Calculated properties

We ran LDA on a (010) slab of Ag1 Au1 Ni2 in C2/m (8.3 Å thick film) (remark: doubtful: it includes the strain energy of another functional's geometry) and found that its surface energy is 1.88 J/m^2.
We ran PBE on the (11-20) surface of InAl2As3 in P3m1 (8.2 Å film) (remark: doubtful: it includes the strain energy of another functional's geometry) and found that its surface energy is 0.56 J/m^2.
When a (112̄0) slab of ordered PbS₀.₅Se₀.₅ in P3m1 (8.4 Å thick film) is calculated with PBEsol, the surface energy is 0.34 J/m^2.
We ran PBE on the (100) surface of CoPtGeSi in P21 (14.4 Å film) and found that its surface energy is 0.68 J/m^2.
We ran PBEsol on the (11-20) surface of MnVC2 in P-6m2 (4.0 Å film) (remark: doubtful) and found that its surface energy is 3.45 J/m^2.
When a (101̄0) slab of wurtzite CuCl (9.9 Å thick film) is calculated with vdW-DF, the surface energy is 0.14 J/m^2.
We ran LDA on the (001) surface of V2Cl in C222 (5.7 Å film) (remark: doubtful: it includes the strain energy of another functional's geometry) and found that its surface energy is 4.32 J/m^2.
When a (100) slab of La1 O1 Sb1 Zn1 in P4/nmm (4.2 Å thick film) is calculated with optB88-vdW (remark: doubtful: it includes the strain energy of another functional's geometry), the surface energy is 0.84 J/m^2.
We ran revPBE on a (101̄0) slab of ε-TaN in P6̄2m (16.3 Å thick film) (remark: doubtful: it includes the strain energy of another functional's geometry) and found that its surface energy is 2.56 J/m^2.
We ran LDA on a (010) slab of ordered AlAs₀.₂₅Sb₀.₇₅ in Cm (10.7 Å thick film) (remark: doubtful: it includes the strain energy of another functional's geometry) and found that its surface energy is 0.73 J/m^2.
We ran MACE-MPA-0 (machine-learned potential) on the (010) surface of CrSb2 in Pnnm (6.8 Å film) and found that its surface energy is 0.65 J/m^2.
We ran PBE on a (010) slab of herzenbergite (SnS) (6.0 Å thick film) and found that its surface energy is 0.38 J/m^2.
We ran LDA on a (111) slab of L12 PtNi₃ (6.2 Å thick film) (remark: doubtful: it includes the strain energy of another functional's geometry) and found that its surface energy is 2.68 J/m^2.
We ran PBE on a (100) slab of Au2 Cu1 Pt3 in C2/m (4.3 Å thick film) and found that its surface energy is 1.53 J/m^2.
We ran LDA on the (110) surface of L10 FePt in P4/mmm (11.4 Å film) (remark: doubtful: it includes the strain energy of another functional's geometry) and found that its surface energy is 2.80 J/m^2.
When a (101̄0) slab of Au1 Cu2 Ni6 Sn3 in P3̄m1 (3.6 Å thick film) is calculated with r²SCAN+rVV10 (remark: doubtful: it includes the strain energy of another functional's geometry), the surface energy is 1.79 J/m^2.
When a (112̄0) slab of Cd4 Cs1 P3 in R3̄m (6.5 Å thick film) is calculated with PET-OMAD-S (machine-learned potential), the surface energy is 0.49 J/m^2.
When the (100) surface of SrLaCuO4 in I4mm (9.5 Å film) is calculated with r2SCAN (remark: doubtful: it includes the strain energy of another functional's geometry), the surface energy is 1.18 J/m^2.
When the (11-20) surface of WC-type NbN in P-6m2 (7.3 Å film) is calculated with PET-MAD-S 1.6 (machine-learned potential), the surface energy is 3.31 J/m^2.
When a (100) slab of Au1 Rb1 S1 in Cmcm (9.9 Å thick film) is calculated with PW91 (remark: doubtful: it includes the strain energy of another functional's geometry), the surface energy is 0.15 J/m^2.
When a (112̄0) slab of S2 Se1 Zn3 in P3m1 (7.7 Å thick film) is calculated with LDA (remark: doubtful: it includes the strain energy of another functional's geometry), the surface energy is 0.57 J/m^2.
When the (001) surface of NbIrGe in Pnma (7.5 Å film) is calculated with PET-OMAD-S (machine-learned potential), the surface energy is 2.44 J/m^2.
We ran r2SCAN on a (112̄0) slab of WC-type MoC (4.4 Å thick film) and found that its surface energy is 3.59 J/m^2.
When the (110) surface of SnSiO4 in C2221 (15.8 Å film) is calculated with PBE, the surface energy is 0.54 J/m^2.